DFT results

Sn4V6YGe2 in P6/mmm
functional: DFT-r2SCAN
net magnetic moment μ: 0.1 μ_B/atom

ReLi8O6 in R-3
functional: DFT-r2SCAN
net magnetic moment μ: 0.0 μ_B/atom